Simulation summary

| crystal | symmetry | system | method | remark | result |
|---|---|---|---|---|---|
| CuPt2W | P4/mmm | -0.75% biaxial strain in the (100) plane | PET-OMAD-S (machine-learned potential) | - | lowest optical phonon at the zone centre (negative if imaginary) 100.5 cm⁻¹ |
| InPdPtSc | F-43m | -2.4% biaxial strain in the (111) plane | HSE06 hybrid DFT | - | lowest optical phonon at the zone centre (negative if imaginary) 74.02 cm⁻¹ |
| Ga3Ru2 | I4/mmm | +1.5% uniaxial strain along [100] | MACE-MPA-0 (machine-learned potential) | - | lowest optical phonon at the zone centre (negative if imaginary) 94.10 cm⁻¹ |
| In5P2As3 | Imm2 | - | PET-OMat-S+D3(BJ) (machine-learned potential) | - | lowest optical phonon at the zone centre (negative if imaginary) 44.95 cm⁻¹; mean lattice thermal conductivity at 300 K 24.87 W/(m K); mean lattice thermal conductivity at 300 K with a single isotope of each element 24.92 W/(m K) |
| Fe3V | I4/mmm | - | GGA-PBEsol | doubtful | lowest optical phonon at the zone centre (negative if imaginary) 175.5 cm⁻¹ |
| ordered Cs1.5K0.5AuP | Pm | on the lattice of Cs3KAg2P2 | r2SCAN meta-GGA | - | lowest optical phonon at the zone centre (negative if imaginary) 40.46 cm⁻¹ |
| C3Mo2Ti | I4/mmm | - | PET-OMAD-S (machine-learned potential) | - | lowest optical phonon at the zone centre (negative if imaginary) 125.2 cm⁻¹ |
| CdPb2SnTe4 | P4mm | - | optPBE-vdW | - | lowest optical phonon at the zone centre (negative if imaginary) -34.83 cm⁻¹ |
| ordered Ba0.5Ca0.5Ag2Si2 | Cmmm | - | HSE06 hybrid DFT | - | lowest optical phonon at the zone centre (negative if imaginary) 72.23 cm⁻¹ |
| O4Pb2Sn | P1 | +4.5% biaxial strain in the (001) plane | r2SCAN+rVV10 | - | lowest optical phonon at the zone centre (negative if imaginary) 51.80 cm⁻¹ |
| Ca2CuGaRh | Imm2 | - | HSE06 hybrid DFT | - | lowest optical phonon at the zone centre (negative if imaginary) 104.0 cm⁻¹ |
| CuMgPd2 | Fm-3m | - | MACE-MPA-0 (machine-learned potential) | - | lowest optical phonon at the zone centre (negative if imaginary) 125.7 cm⁻¹ |
| TiGaB | P-6m2 | - | optB88-vdW | - | lowest optical phonon at the zone centre (negative if imaginary) 12.67 cm⁻¹ |
| ordered CdS0.4Te0.6 | Imm2 | - | PET-OMat-S+D3(BJ) (machine-learned potential) | - | lowest optical phonon at the zone centre (negative if imaginary) 24.63 cm⁻¹; mean lattice thermal conductivity at 300 K 2.476 W/(m K); mean lattice thermal conductivity at 300 K with a single isotope of each element 2.504 W/(m K) |
| Ga2MgTi | P4/mmm | - | HSE06 hybrid DFT | - | lowest optical phonon at the zone centre (negative if imaginary) 151.2 cm⁻¹ |
| CoSn4 | Ccce | - | r2SCAN meta-GGA | - | lowest optical phonon at the zone centre (negative if imaginary) -35.67 cm⁻¹ |